Computed values

Crystal & Space group & Functional & Average Ga-site bond length (6 nearest neighbors) [Å] \\
\hline
Li₂GaMnSe₄ & P2/m & DFT-r2SCAN & 2.595 \\
Ga₂SnGeO₇ & Cm & DFT-HSE06 & 2.125 \\
Ga₄GeSe₃ & P2/c & DFT-r2SCAN & 2.723 \\
Y₃Ga₃In₂N₈ & P2/m & DFT-HSE06 & 2.322 \\